Calculated properties

breakdown of Co(CO)3(NO) already adsorbed on Al/Co-terminated CoAl(110) into Co(CO)2(NO)* and CO*
functional: optB88-vdW//rev-vdW-DF2
remark: this method puts whole depositions too far uphill
ΔE_rxn (species adsorbed separately): -1.28 eV